Simulation summary

The band of the Si-O stretch of O bonded to Mo and Si (mixed with the Mo-O stretch of O bonded to Mo and Si; one mode per cell) at the reacting site before the step O-MoOCl3* + H2S → O-MoOCl2(SH)* + HCl (earlier: MoOCl4 binds at O-H and loses Cl as HCl) on α-cristobalite SiO2(101) surface with 4.9 single silanol groups per nm² (1.6 nm² cell) was studied in r²SCAN+rVV10 (remark: not checked against measurements), where its infrared intensity (per cell, field normal to the surface) equals 440 km/mol.
The band of the bend of SiH bonded to three Si (4 modes per cell) beside the reacting site before the step PH3(g) → PH2* + H* (at two bonded surface atoms (bare Si and bare Si)) on H/Si(110) (H-capped everywhere but the reacting site) (1.3 nm² cell) was studied in DFT-PBEsol (remark: not checked against measurements; rough, from few k-points), where its infrared intensity (per cell, summed over both in-plane directions) equals 1100 km/mol.